DFT results

N12 gives Ca2AlVO6 (Fm-3m) an E_f of -2.77 eV per atom.

DFT (PBEsol) gives cubic Ag3Co4Si4 (silver cobalt silicide) (I-43m, cubic) an E_f of -0.12 eV per atom.

DFT (r2SCAN) predicts that hexagonal VCr3B8 (vanadium chromium boride) (P6/mmm, hexagonal) has an E_f of -0.45 eV per atom.

DFT (PBEsol) predicts that zinc blende SiGe (F-43m, cubic) has an E_f of 0.02 eV per atom.

hybrid DFT (HSE06) gives tetragonal YZrBi intermetallic (I4/mmm, tetragonal) an E_f of -0.71 eV per atom.

r2SCAN+D3(BJ)-ATM gives tetragonal RhPdZnAl intermetallic (P4mm, tetragonal) an E_f of -0.83 eV per atom.

hybrid DFT (HSE06) gives cubic YTiInGa intermetallic (F-43m, cubic) (remark: not the ground state; doubtful: it includes the strain energy of another functional's geometry) an E_f of -0.38 eV per atom.

DFT (PBEsol) predicts that TaTi2AlB8 (P6/mmm) has an E_f of -0.75 eV per atom.

DFT (LDA) gives tetragonal Mo3Ge (molybdenum germanide) (P4/mmm, tetragonal) (remark: doubtful: it includes the strain energy of another functional's geometry) an E_f of 0.11 eV per atom. In the lab, Mo3Ge (Pm-3n) shows a formation enthalpy of -21 kJ/mol.

rVV10 gives orthorhombic SnGeSSe (Pmn2_1, orthorhombic) an E_f of -0.44 eV per atom.

hybrid DFT (HSE06) predicts that tetragonal cobalt monoaluminide (P4/mmm, tetragonal) (remark: doubtful: it includes the strain energy of another functional's geometry) has an E_f of -0.46 eV per atom. Experiment gives CoAl (Pm-3m) a formation enthalpy of -26.4 kcal/mol (298 K).

hybrid DFT (HSE06) gives orthorhombic Al2In2N3As (Pmm2, orthorhombic) an E_f of -0.39 eV per atom.

SCAN+rVV10 predicts that tetragonal SnHg2GeSb4 (I-4, tetragonal) has an E_f of 0.05 eV per atom.

DFT (PBEsol) predicts that CsRbAlInO4 (P2/m) has an E_f of -1.82 eV per atom.

PET-MAD-S 1.6 (machine-learned potential) gives orthorhombic In5Sb3Se3 (Pmm2, orthorhombic) an E_f of -0.40 eV per atom.

hybrid DFT (HSE06) predicts that tetragonal LaRuIrP2 (lanthanum ruthenium iridium phosphide) (I-4m2, tetragonal) has an E_f of -1.21 eV per atom.

DFT (r2SCAN) predicts that monoclinic MgCu2SiSe2Te2 (C2, monoclinic) has an E_f of -0.48 eV per atom.

DFT (PBEsol) gives rhombohedral Ga2Al3N5 (gallium aluminum nitride) (R3m, rhombohedral) an E_f of -1.10 eV per atom.

DFT (PBEsol) predicts that Be3MgS2Se2 (R3m) has an E_f of -0.94 eV per atom.

vdW-DF-cx gives monoclinic PdGeS4 (P2/m, monoclinic) an E_f of -0.44 eV per atom.

DFT (LDA) gives Mo2NiRh (Cmmm) an E_f of -0.09 eV per atom.

PET-MAD-S 1.6 (machine-learned potential) predicts that Nb4AsP3 (Pmm2) has an E_f of -1.02 eV per atom.

hybrid DFT (HSE06) gives monoclinic Al2Au2STeSe2 (C2, monoclinic) (remark: doubtful: it includes the strain energy of another functional's geometry) an E_f of -0.58 eV per atom.

PET-OMat-S (machine-learned potential) predicts that cubic ScRhNiIn intermetallic (F-43m, cubic) has an E_f of -0.59 eV per atom.

MS1 gives Ba3Sr (Cmmm) an E_f of 0.00 eV per atom.

PBEsol+SOC predicts that monoclinic Cd3Se2Te (C2, monoclinic) (remark: doubtful: it includes the strain energy of another functional's geometry) has an E_f of -0.41 eV per atom.

DFT (r2SCAN) predicts that tetragonal AgInSn2 intermetallic (P4/mmm, tetragonal) has an E_f of 0.13 eV per atom.

hybrid DFT (HSE06) gives CaAg4Zn2 (I4/mmm) an E_f of -0.17 eV per atom.

DFT (PBEsol) predicts that rhombohedral potassium calcium bromide (R-3, rhombohedral) has an E_f of -2.07 eV per atom.

hybrid DFT (HSE06) predicts that tetragonal W3Al4 intermetallic (I4/mmm, tetragonal) has an E_f of -0.03 eV per atom.

DFT (r2SCAN) gives rhombohedral Na4LiI5 (sodium lithium iodide) (R-3m, rhombohedral) an E_f of -1.57 eV per atom.

DFT (LDA) gives tetragonal W2IrCo intermetallic (I4/mmm, tetragonal) an E_f of -0.16 eV per atom.